Computed values

Compound	Space group	System	Method	Remark	Volume [Å³ per atom]
InGa3P2Sb2	P3m1	+3% biaxial strain in the (0001) plane	r2SCAN+SOC	-	27
MoAl	No. 129	-	PET-OMAD-S (machine-learned potential)	-	15
ScAu3Al2	P4/mmm	-	r2SCAN	-	17
NbWS4	P2/m	-	BEEF-vdW	-	20
CaRh2C2	Fddd	-	MACE-MPA-0 (machine-learned potential)	-	14
Y2Si2Se7	C2/m	-	r2SCAN	-	28
SrIr2Si2	No. 139	-	PET-OMAD-S (machine-learned potential)	-	17
V3Mn6ZnCd2	No. 65	-	SevenNet-0 (machine-learned potential)	doubtful: it relaxed to a cell whose proportions differ from the given one's by over 8%	14
ordered Mg0.5Cd0.5Se0.75S0.25	No. 25	-	LDA	-	20
SrYZn4	No. 71	-	HSE06	-	23
Ga6Sb5N	P31m	-	PBEsol	-	25
AgTlInAlF6	No. 216	-	PBEsol	-	15
Ba3CoO6	No. 12	-	HSE06	-	16
SrLu2S2H4	I4/mmm	+1% uniaxial strain along [100]	r2SCAN+D3(BJ)	-	14
MgAu5As	P4/mmm	-	MACE-MPA-0 (machine-learned potential)	-	19
ordered Cd0.5Hg0.25Mg0.25Te	No. 25	-	HSE06	-	35